Computed values

formula & case & functional & remark & quadrupole coupling C_Q of ¹⁷O [MHz] \\
\hline
InGaZnO4 (amorphous, quench rate = 270 K/ps) & O atom (bonded to 1 Ga and 3 Zn at 1.90 to 2.06 Å), defect-free quenched configuration #3 & LAK on r2SCAN geometries & such values missed their lab check; a learned potential made the glass & 2.25 \\